Calculated properties

amorphous In-Ga-Zn oxide (In:Ga:Zn = 2:1:3), O atom (neighbours Ga at 1.78 Å (which has 4 O), Zn at 1.88 Å (4 O), Zn at 1.97 Å (4 O)), defect-free, quenched sample 7, 1 eV broadening, energy scale calibrated to ZnO's measured peak by r2SCAN with a full core hole (remark: not checked against measurements; a learned potential made the glass) -> absolute height of the 1st of 2 peaks in the oxygen K-edge absorption spectrum 1.12 Mb, peak absorption cross section at the oxygen K edge (2nd peak out of 2) 0.88 Mb